First-principles data

At the r2SCAN with spin-orbit coupling level, K2CuSb (space group Cmcm) (temperature: 300, doping: 18) shows an electron conductivity effective mass at n = 10¹⁸ cm⁻³ and 300 K of 0.45 m0, a power factor S²σ at optimal electron doping at 300 K for a relaxation time of 10 fs of 3.6 μW/(cm K²), a (S²σ)_max for electron doping along the highest-PF axis (CRTA, τ = 10 fs, T = 300 K) of 7.3 μW/(cm K²), a conductivity effective mass m_c* at a hole concentration of 10¹⁸ cm⁻³ and 300 K of 1.96 m0, a power factor S²σ at optimal hole doping at 300 K for a relaxation time of 10 fs of 9.3 μW/(cm K²) and a p-type PF_max (best axis, 300 K, τ = 10 fs) of 15.3 μW/(cm K²).